BiNbO4 (P2/c); MACE-MPA-0 (machine-learned potential); incompressibility: 115 GPa